| Compound | Symmetry | System | Method | Remark | Result |
|---|---|---|---|---|---|
| TiPtSi | Pnma | neutral Li interstitial, simulation box of 24 atoms | MS-B86bl | doubtful: the moment doesn't fit the electron count, so bands are partly filled on this k-mesh | net spin magnetization integrated over the cell 0.697 μ_B; max. atomic spin moment ms 0.261 μ_B |
| Sc2FeAl4Ge2 | I4/mmm | - | HSE | - | theoretical Eg 0.00 eV |
| Pd2Ag7 | P-31m | Mg substitutional on Ag (next to 10 Ag and 2 Pd), 1/21 substitution | r2SCAN+D3(BJ)-ATM+SOC | doubtful | mean density of states in a window of roughly ±0.4 eV centred on EF 0.364 states/eV per atom |
| Zr4CO | P2/m | - | MS-B86bl | - | mean density of states in a window of roughly ±0.4 eV centred on EF 0.759 states/eV per atom |